We ran r2SCAN+SOC on K substituting for Sr (site 1 of 2) in Sr2CuO2ClBr [I4mm] (1 in 10) and found that its substitution energy is 3.3 eV. When aluminum substituting for mercury in HgSbTeI [#8] (on 1 of 6 sublattice sites) is calculated with LDA (remark: doubtful: it relaxed to a cell whose proportions differ from the given one's by over 8%), the substitution energy is 0.1 eV. We ran r2SCAN+SOC on indium substituting for titanium in ZrGa2-type Al₂Ti (on 1 of 12 sublattice sites) and found that its substitution energy is 2.7 eV. When phosphorus substituting for tellurium in ordered ScTe₀.₅Se₀.₅ [#160] (on 1 of 7 sublattice sites) is calculated with HSE06, the substitution energy is -0.2 eV. When platinum substituting for iridium (next to 4 Ir and 4 Ni) in Ni₅Ir₅La₂ [#47] (on 1 of 10 sublattice sites) is calculated with HSE06, the substitution energy is -0.4 eV. When Br substituting for S (next to 4 Cd) in Cd4ZnS4Te [I-4m2] (1 in 12) is calculated with r2SCAN, the substitution energy is 1.1 eV. When Ir substituting for Al (11-fold site) in Cu2Al3 [P-3m1] (1 in 18) is calculated with r2SCAN (remark: doubtful), the substitution energy is -1.4 eV. When lithium substituting for gallium in GaCu₃Sc₂ [#166] (on 1 of 4 sublattice sites) is calculated with r2SCAN+D3(BJ)-ATM, the substitution energy is 1.6 eV. When arsenic substituting for bismuth in BiIn [#129] (on 1 of 16 sublattice sites) is calculated with AM05 (remark: doubtful: it includes the strain energy of another functional's geometry), the substitution energy is 0.2 eV. When Lu substituting for Sc (14-fold site) in Mg5Sc3 [Cmmm] (1 in 12) is calculated with LDA (remark: doubtful: it includes the strain energy of another functional's geometry), the substitution energy is 0.1 eV. When iodine substituting for selenium (site 6 of 6) in Hf₄SSe₆Te [#156] (on 1 of 24 sublattice sites) is calculated with LDA (remark: doubtful: it includes the strain energy of another functional's geometry), the substitution energy is -0.1 eV. When gallium substituting for silicon (next to 1 Si, 5 Ti and 3 Zr) in Ti₃Zr₂Si₄ [#14] (on 1 of 16 sublattice sites) is calculated with vdW-DF-C09 (remark: doubtful: it includes the strain energy of another functional's geometry), the substitution energy is 1.0 eV. We ran r2SCAN+D3(BJ) on Zr substituting for Sb (3-fold site) in stibnite Sb2S3 [Pnma] (1 in 16) and found that its substitution energy is -3.1 eV. When boron substituting for carbon in MoVC [#29] (on 1 of 8 sublattice sites) is calculated with PBEsol, the substitution energy is 0.5 eV. When arsenic substituting for oxygen (site 2 of 2) in HgNaPO₄ [#63] (on 1 of 16 sublattice sites) is calculated with PBEsol, the substitution energy is 5.0 eV. When copper substituting for aluminum in beta-TiAl₂O₅ (on 1 of 12 sublattice sites) is calculated with r2SCAN+rVV10, the substitution energy is 7.7 eV. We ran r2SCAN+rVV10 on sulfur substituting for bromine in Cu₂BeBr₄ [#121] (on 1 of 20 sublattice sites) (remark: doubtful: it includes the strain energy of another functional's geometry) and found that its substitution energy is 0.8 eV. When silicon substituting for germanium in Cu₃Ca₂Ge [#194] (on 1 of 6 sublattice sites) is calculated with r2SCAN+D3(BJ)-ATM, the substitution energy is 0.1 eV. We ran optB88-vdW on hafnium substituting for zirconium in Pt₂IrZr [#123] (on 1 of 8 sublattice sites) (remark: doubtful: it includes the strain energy of another functional's geometry) and found that its substitution energy is -0.2 eV. When boron substituting for carbon in CdCN₂ [#166] (on 1 of 16 sublattice sites) is calculated with PET-OMat-S (machine-learned potential), the substitution energy is 0.0 eV. We ran HSE06 on copper substituting for ruthenium in Ga₂Ru₂YB [#123] (on 1 of 8 sublattice sites) (remark: doubtful: it includes the strain energy of another functional's geometry) and found that its substitution energy is 1.9 eV. We ran r2SCAN on Cr substituting for Pd (site 1 of 2) in Pd3NiSe4 [P42/m] (1 in 12) and found that its substitution energy is -0.3 eV. When sulfur substituting for bromine in Zn₂PBr [#115] (on 1 of 8 sublattice sites) is calculated with PBEsol, the substitution energy is 0.7 eV. We ran r2SCAN+rVV10+SOC on gallium substituting for tin (site 1 of 2) in Pt₂Sn₂HfS₁₀ [#156] (on 1 of 6 sublattice sites) and found that its substitution energy is 0.5 eV.